{"formula": "Pca2₁ ZrO2 with 6.25% Er on cation sites, compensated by vacancies on 1.56% of O sites", "case": "(001) film at +2% biaxial strain, one quasi-random Zr30Er2O63 cell, uniform polarization reversal through the tetragonal structure", "xc": "r2SCAN+rVV10", "remark": "the tetragonal structure is no minimum here, so the path may pass by others; 4f levels left out", "volume per cation at the transition state [Å^3]": 35.23, "calculated band gap E_g (at the transition state) [eV]": 4.1}